Compound	System	Functional	Remark	T_low of the atomic layer deposition window, scanned from 50 to 400 °C [°C]
thermal-mode ALD Pt on Pt(111) (precursor: PtF6, co-reactant: H2O)	doses: 10 Pa for 2 s then 100 Pa for 10 s, with 5 s purges	a mean-field microkinetic model on optB88-vdW//rev-vdW-DF2 (worse than guessing on published processes)	this model missed its lab check; saturation is unsure, as dense layers rebuild the surface; near this end, the outcome rests on a by-product's vapour pressure, which is very unsure	175